First-principles data

| Compound | Space group | Case | Theory | Remark | Result |
|---|---|---|---|---|---|
| (101) face of alpha-cristobalite SiO2 carrying 4.9 hydroxyls per square nanometre as single silanols | - | surface O atom (bonded to Si, and to Hf of the adsorbate; 0.3 Å below the adsorbate-free surface's top heavy atom) beside the adsorbed product of the step Hf-O-H* + SiH(NMe2)3 → Hf-O-SiH(NMe2)2* + HNMe2 (earlier: HfCl4 binds at O-H and loses Cl as HCl, then H2O replaces the grafted group's Cl with OH, releasing HCl (three times)), surface coverage 0.61 nm⁻² | PBEsol ΔSCF on r2SCAN+rVV10 geometries | its lab check passed, but had no case like this; the product may have lower forms | O 1s binding energy (referenced to the vacuum level of the adsorbate-free surface, calibrated to one measured line) 536.89 eV; O 1s core-level shift with respect to the substrate line -1.05 eV |
| cubic BN | - | substitutional tin on the boron site, Δμi = 0 for all elements, relative to the elemental phases | HSE06 | a lower state may be missing; not checked against measurements | defect formation energy E^f for a mid-gap Fermi level 10.86 eV; defect charge state q (EF at midgap) 1 e; formation energy at the VBM for charge state +1 7.96 eV |
| amorphous HfO2 surface bearing 6.7 OH groups per nm² | - | reaction O-H* + Hf(MeCp)2Me(OMe) → O-Hf(MeCp)2(OMe)* + CH4 (Hf(MeCp)2Me(OMe) = methoxo(methyl)bis(methylcyclopentadienyl)hafnium) at a full inhibitor layer of butanethiol (bound by BuSH + OH* → C4H9S* + H2O; 3.3 per nm²), in-plane cell area 1.19 nm² | HSE06-D3(BJ)//r2SCAN+rVV10 | not checked against measurements; a surface atom is drawn up, over an unknown barrier; an unconfirmed saddle; one patch of a glass that a learned potential made | TS energy relative to separated reactants 1.63 eV; transition-state energy relative to the adsorbed state 2.72 eV; transition-state destabilization by the inhibitor (positive if raised), inhibited minus uninhibited surface at their respective best sites 2.30 eV |
| B3 AlAs | - | substitutional fluorine on the arsenic site, uncharged, F shifted off its lattice site, akin to an interstitial next to a vacancy, 1E20 defects per cm³, temperature 300 K, relaxation-time approx. | PBEsol (partly with r2SCAN force constants) + T-matrix and Boltzmann transport | the same calculation in r2SCAN missed its lab check | upper cutoff frequency for 50% of the cumulative phonon thermal conductivity 1.3 THz; phonon mean-free-path threshold below which 50% of heat conduction occurs 340 nm |
| F on O's site in amorphous InGaZnO4 | - | at an O site originally bonded to Ga at 1.83 Å, Ga at 1.85 Å, Zn at 1.96 Å, Fermi level at the conduction band minimum, against ½F2 and ½O2 | HSE06 | a learned potential made the glass; not checked against measurements; one site in one model; the ion has left its site, so it's more like an interstitial near a neutral vacancy | formation energy of the defect in the -1 charge state 0.95 eV |
| gaseous 1-isopropylcyclopentadiene (iPrCpH) | - | C atom (bonded to 3 H and C; one of 2 alike), isolated gas-phase molecule | r2SCAN on r2SCAN+rVV10 geometries | - | initial-state Bader charge of C (no core hole) 0.05 e; atoms-in-molecules (AIM) charge on C with the core vacancy present and its charge counted -1.10 e; initial-state C 1s CLS range over like atoms (max − min) 0.10 eV |
| nickel–tungsten neutral-atom pair in isolation | - | state: lowest found, ratio: interaction energy / unscreened nuclear repulsion energy | scalar-relativistic r2SCAN | not checked against measurements | screening function χ at an internuclear separation of 0.8 Å 0.0107; screening function χ at an internuclear separation of 0.9 Å 0.00691 |
| zinc-blende Ge0.5Si0.5 | F-43m | substitutional chromium on the silicon site, ordered supercell, q = 0, 2 unpaired spins | PBEsol (partly with r2SCAN force constants) + T-matrix and Boltzmann transport | the same calculation in r2SCAN missed its lab check; leaves out scattering by the defect's spin or reorientation; from a small supercell, whose images affect the defect strongly; the real, disordered material conducts heat much less well | defect concentration for a 10% reduction in lattice thermal conductivity at 300 K 3e+18 cm⁻³; defect concentration for a 50% reduction in lattice thermal conductivity at 300 K 5.8e+19 cm⁻³ |
| hexagonal TaSi2 | P6222 | substitutional nickel on the silicon site | PBEsol on r2SCAN geometries | not checked against measurements | heat of solution of nickel (references: bulk Ni and bulk Si) 0.57 eV |
| bare (111)-oriented platinum surface | - | ordered monolayer of the thiol C6H6S (R-SH → RS* + ½ H2, R = phenyl), 4.28 molecules/nm², 2 per cell | rev-vdW-DF2 | - | average number of bonds to the surface 2.5 per molecule; mean bond length between adsorbate S and surface Pt 2.41 Å |
| β-Ga2O3 (C2/m) with B on 8.33% of the Ga sites (3.2×10²¹ cm⁻³) | - | periodic array of neutral dopants, site beside 4 O, at the undoped r2SCAN lattice, no spin-orbit coupling | HSE06 on r2SCAN geometries | not checked against measurements | electron–dopant scattering potential (rms matrix element × cell volume) for states 0.87 Å⁻¹ apart and 1.74 eV from the band edge 58 eV Å³ |
| gas-phase ion-pair formation e⁻ + Hf(MeCp)(NMe2)3 → Hf(NMe2)3⁺ + MeCp⁻ + e⁻ | - | - | r2SCAN-D4//ωB97X-D3(BJ) | not checked against measurements | thermodynamic threshold energy at 0 K 7.78 eV |
| TiN(100) (clean surface) | - | (2,4-dimethylpentadienyl)(ethylcyclopentadienyl)ruthenium adsorbed on a full inhibitor layer of aniline (bound by aniline → C6H6N* + ½ H2; 4.5 per nm²), less one molecule per cell,, in-plane cell area 1.78 nm² | rev-vdW-DF2//r2SCAN+rVV10 | not checked against measurements; its electronic state is in doubt | molecular adsorption energy (negative if bound) -0.66 eV |
| the aqueous cleavage of the Ge-H bond of Ge(GeH3)2(OH)-H (a cluster model of germanium) by OH⁻ | - | 3 further explicit waters, etchant at 1 mol/L, associative path | B3LYP-D4/C-PCM | this method missed its lab check; rough, as its top isn't a saddle; ωB97M-V's barriers for Ge and SiGe are far above those from measured etch rates | Gibbs free energy increase at 25 °C between the two points that define the ωB97M-V barrier 118.0 kJ/mol |
| the gas-phase reaction B(OiPr)3 → BH(OiPr)2 + Me2CO | - | - | r2SCAN-D4//PBE0-D3(BJ) | not checked against measurements | heat of reaction at 298 K (ΔH, negative if exothermic) 172.7 kJ/mol |
| bare RuAl(110) | - | C atom (in C4H4S; bonded to H and 2 C, and to Al and Ru of the surface) of reacted thiophene (rearranged), coverage 1.00 per nm² | r2SCAN ΔSCF on r2SCAN+rVV10 geometries | not checked against measurements; other products may be lower | core-level C 1s binding-energy shift (relative to C bonded to H and 2 C in gaseous thiophene, after adding the adsorbate-free surface's work function) -1.17 eV; initial-state part of the C 1s shift (relative to C bonded to H and 2 C in gaseous thiophene, after adding the adsorbate-free surface's work function) 2.02 eV; final-state (screening) part of the C 1s shift (relative to C bonded to H and 2 C in gaseous thiophene, after adding the adsorbate-free surface's work function) -3.19 eV |